DFT results

* a-Si3N4 with an areal density of 4.3 per nm² for NH2 and 4.3 per nm² for NH, tricarbonyl(trimethylenemethane)ruthenium adsorbed on a full inhibitor layer of butylamine (bound by BuNH2 → C4H11N*; 1.7 per nm²), 1.16 nm² supercell: transition-state theory on rev-vdW-DF2//r2SCAN+rVV10 (remark: not checked against measurements; one patch of a glass that a learned potential made; the reference layer relaxed to a lower form; the slab has a lower form; with estimated vibrations) Arrhenius desorption activation energy of the intact molecule at 250 °C 0.56 eV, base-10 logarithm of the rate constant for desorption of the intact molecule in s⁻¹ at 150 °C 10.8, base-10 logarithm of the rate constant for desorption of the intact molecule in s⁻¹ at 250 °C 12.1, base-10 logarithm of the rate constant for desorption of the intact molecule in s⁻¹ at 350 °C 13.0
* amorphous Al2O3 with 7.2 OH per nm², Mo(CO)6 adsorbed on a full inhibitor layer of methanesulfonic acid (bound by MeSO3H + OH* → CH3SO3* + H2O; 3.6 per nm²), 1.11 nm² cell: transition-state theory on optB88-vdW//r2SCAN+rVV10 (remark: not checked against measurements; one patch of a glass that a learned potential made; the slab has a lower form; with estimated vibrations) Arrhenius desorption activation energy of the intact molecule at 250 °C 0.54 eV, base-10 logarithm of the rate constant for desorption of the intact molecule in s⁻¹ at 150 °C 9.9, base-10 logarithm of the rate constant for desorption of the intact molecule in s⁻¹ at 250 °C 11.2, base-10 logarithm of the rate constant for desorption of the intact molecule in s⁻¹ at 350 °C 12.0
* bare W(110), Mo(CO)6 adsorbed on a full inhibitor layer of aniline (bound by aniline → C6H6N* + ½ H2; 2.0 per nm²), less one molecule per cell,, 1.48 nm² cell: transition-state theory on rev-vdW-DF2//r2SCAN+rVV10 (remark: not checked against measurements; the adsorbed molecule has taken so much charge that it has all but reacted; with estimated vibrations) Arrhenius desorption activation energy of the intact molecule at 250 °C 4.89 eV, base-10 logarithm of the rate constant for desorption of the intact molecule in s⁻¹ at 150 °C -38.8, base-10 logarithm of the rate constant for desorption of the intact molecule in s⁻¹ at 250 °C -27.6, base-10 logarithm of the rate constant for desorption of the intact molecule in s⁻¹ at 350 °C -20.1
* TiN(100) (clean surface), SiH2I2 adsorbed, 1.16 nm² supercell: transition-state theory on r2SCAN+rVV10 (remark: not checked against measurements) Arrhenius desorption activation energy of the intact molecule at 250 °C 2.49 eV, log10 of the prefactor of molecular desorption in s⁻¹ at 250 °C 16.5, base-10 logarithm of the rate constant for desorption of the intact molecule in s⁻¹ at 150 °C -13.1, base-10 logarithm of the rate constant for desorption of the intact molecule in s⁻¹ at 250 °C -7.4, base-10 logarithm of the rate constant for desorption of the intact molecule in s⁻¹ at 350 °C -3.6, base-10 logarithm of the rate constant for desorption of the intact molecule in s⁻¹ at 450 °C -0.8
* Cu2O(100) with 5.6 bridging OH per nm² (a model of copper's native oxide), bis(ethylcyclopentadienyl)ruthenium adsorbed on a full inhibitor layer of (dimethylamino)trimethylsilane (bound by SiMe3(NMe2) + H* → SiC3H9* + C2H7N; 2.8 per nm²), less one molecule per cell,, 1.43 nm² cell: transition-state theory on optB88-vdW//r2SCAN+rVV10 (remark: not checked against measurements; with estimated vibrations) Arrhenius desorption activation energy of the intact molecule at 250 °C 0.96 eV, base-10 logarithm of the rate constant for desorption of the intact molecule in s⁻¹ at 150 °C 6.8, base-10 logarithm of the rate constant for desorption of the intact molecule in s⁻¹ at 250 °C 9.0, base-10 logarithm of the rate constant for desorption of the intact molecule in s⁻¹ at 350 °C 10.5
* a-TiO2 (4.1 OH/nm²), TiCl4 adsorbed on a full inhibitor layer of aniline (bound by aniline + OH* → C6H6N* + H2O; 2.7 per nm²), less one molecule per cell,, 1.46 nm² supercell: transition-state theory on rev-vdW-DF2//r2SCAN+rVV10 (remark: not checked against measurements; one patch of a glass that a learned potential made; with estimated vibrations) Arrhenius desorption activation energy of the intact molecule at 250 °C 1.66 eV, base-10 logarithm of the rate constant for desorption of the intact molecule in s⁻¹ at 150 °C -2.9, base-10 logarithm of the rate constant for desorption of the intact molecule in s⁻¹ at 250 °C 0.9, base-10 logarithm of the rate constant for desorption of the intact molecule in s⁻¹ at 350 °C 3.4
* clean Mo(110), diethylzinc adsorbed on a full inhibitor layer of (dimethylamino)trimethylsilane (bound by SiMe3(NMe2) → SiC5H14N* + ½ H2; 2.0 per nm²), less one molecule per cell,, 1.54 nm² supercell: transition-state theory on optB88-vdW//r2SCAN+rVV10 (remark: not checked against measurements; with estimated vibrations) Arrhenius desorption activation energy of the intact molecule at 250 °C 1.81 eV, base-10 logarithm of the rate constant for desorption of the intact molecule in s⁻¹ at 150 °C -3.8, base-10 logarithm of the rate constant for desorption of the intact molecule in s⁻¹ at 250 °C 0.4, base-10 logarithm of the rate constant for desorption of the intact molecule in s⁻¹ at 350 °C 3.1
* a-InGaZnO4 (6.9 OH/nm²), tricarbonyl(trimethylenemethane)ruthenium adsorbed, 1.16 nm² supercell: transition-state theory on HSE06-D3(BJ)//r2SCAN+rVV10 (remark: not checked against measurements; one patch of a glass that a learned potential made; the slab has a lower form) Arrhenius desorption activation energy of the intact molecule at 250 °C 0.78 eV, base-10 logarithm of the rate constant for desorption of the intact molecule in s⁻¹ at 150 °C 7.9, base-10 logarithm of the rate constant for desorption of the intact molecule in s⁻¹ at 250 °C 9.7, base-10 logarithm of the rate constant for desorption of the intact molecule in s⁻¹ at 350 °C 10.8, base-10 logarithm of the rate constant for desorption of the intact molecule in s⁻¹ at 450 °C 11.7
* a-SiO2 (4.1 OH/nm²), ZrCl4 adsorbed on a full inhibitor layer of (dimethylamino)trimethylsilane (bound by SiMe3(NMe2) + H* → SiC3H9* + C2H7N; 2.8 per nm²), less one molecule per cell,, 1.45 nm² supercell: transition-state theory on ωB97M-V//r2SCAN+rVV10 (remark: not checked against measurements; one patch of a glass that a learned potential made; the slab has a lower form; with estimated vibrations) Arrhenius desorption activation energy of the intact molecule at 250 °C 1.07 eV, base-10 logarithm of the rate constant for desorption of the intact molecule in s⁻¹ at 150 °C 4.6, base-10 logarithm of the rate constant for desorption of the intact molecule in s⁻¹ at 250 °C 7.0, base-10 logarithm of the rate constant for desorption of the intact molecule in s⁻¹ at 350 °C 8.7
* a-HfO2 (6.7 OH/nm²), bis(ethylcyclopentadienyl)ruthenium adsorbed on a full inhibitor layer of trimethoxy(propyl)silane (bound by Si(nPr)(OMe)3 + H* → SiC5H13O2* + CH4O; 2.5 per nm²), 1.19 nm² supercell: transition-state theory on HSE06-D3(BJ)//r2SCAN+rVV10 (remark: not checked against measurements; one patch of a glass that a learned potential made; with estimated vibrations) Arrhenius desorption activation energy of the intact molecule at 250 °C 0.63 eV, base-10 logarithm of the rate constant for desorption of the intact molecule in s⁻¹ at 150 °C 10.7, base-10 logarithm of the rate constant for desorption of the intact molecule in s⁻¹ at 250 °C 12.2
* a-WO3 with 4.1 OH/nm² (W native oxide model), tricarbonyl(trimethylenemethane)ruthenium adsorbed, 1.46 nm² supercell: transition-state theory on r2SCAN+rVV10 (remark: not checked against measurements; one patch of a glass that a learned potential made) Arrhenius desorption activation energy of the intact molecule at 250 °C 0.60 eV, log10 of the prefactor of molecular desorption in s⁻¹ at 250 °C 17.1, base-10 logarithm of the rate constant for desorption of the intact molecule in s⁻¹ at 150 °C 9.9, base-10 logarithm of the rate constant for desorption of the intact molecule in s⁻¹ at 250 °C 11.3, base-10 logarithm of the rate constant for desorption of the intact molecule in s⁻¹ at 350 °C 12.2, base-10 logarithm of the rate constant for desorption of the intact molecule in s⁻¹ at 450 °C 12.9
* hydroxylated m-ZrO2(-111) slab carrying 4.5 bridging OH per nm², MoO2Br2 adsorbed, 1.33 nm² supercell: transition-state theory on ωB97M-V//r2SCAN+rVV10 (remark: not checked against measurements; includes a rearrangement of the surface; the adsorbed molecule has a nearly broken bond) Arrhenius desorption activation energy of the intact molecule at 250 °C 2.66 eV, base-10 logarithm of the rate constant for desorption of the intact molecule in s⁻¹ at 150 °C -13.6, base-10 logarithm of the rate constant for desorption of the intact molecule in s⁻¹ at 250 °C -7.5, base-10 logarithm of the rate constant for desorption of the intact molecule in s⁻¹ at 350 °C -3.4, base-10 logarithm of the rate constant for desorption of the intact molecule in s⁻¹ at 450 °C -0.5